Calculated properties

With PBEsol, we obtain for orthorhombic TiNbSiGe (Pmm2, #25) a bulk modulus K of 140 GPa.